Compound & Space group & System & Method & Remark & Surface energy per unit area [J/m^2] \\
\hline
tetragonal Ta$_5$Ru & P4/mmm & (110) face, film 9.1 angstroms in thickness & PBEsol & - & 2.81 \\
tetragonal Sr$_2$Sc$_2$Bi$_2$S & I4/mmm & (100) face, film 9.7 angstroms in thickness & PET-MAD-S 1.6 (machine-learned potential) & - & 0.73 \\
VPt5Ni6 & Immm & (001) surface, 11.3 Å film & PET-OMat-S (machine-learned potential) & - & 1.93 \\
orthorhombic ScIn$_3$AlN$_5$ & Imm2 & (100) face, film 3.4 angstroms in thickness & LDA & doubtful: it includes the strain energy of another functional's geometry & 1.25 \\
monoclinic Ga$_3$AlN$_2$As$_2$ & Cm & (010) face, film 8.9 angstroms in thickness & HSE06 & doubtful: it includes the strain energy of another functional's geometry & -0.09 \\
monoclinic AuAg$_4$In & C2/m & (100) face, film 13.0 angstroms in thickness & r2SCAN+SOC & doubtful: it includes the strain energy of another functional's geometry & 0.94 \\
tetragonal Ru$_2$NiGeSi$_2$ & P4/mmm & (110) face, film 4.2 angstroms in thickness & MACE-MPA-0 (machine-learned potential) & - & 1.21 \\
In2AsSb & P4/nmm & (101) surface, 8.5 Å film & PBEsol & - & 0.43 \\
tetragonal MgVRu$_2$ & P4/mmm & (110) face, film 6.3 angstroms in thickness & HISS & doubtful: it includes the strain energy of another functional's geometry & 2.72 \\
rhombohedral NaCd$_4$As$_3$ & R-3m & (11-20) face, film 11.1 angstroms in thickness & r2SCAN & - & 0.53 \\
cubic MnRhCoZn & F-43m & (110) face, film 6.1 angstroms in thickness & LDA & doubtful: it includes the strain energy of another functional's geometry & 2.67 \\
tetragonal WZnAl$_2$ & I-4m2 & (100) face, film 9.2 angstroms in thickness & PET-MAD-S 1.6 (machine-learned potential) & - & 2.37 \\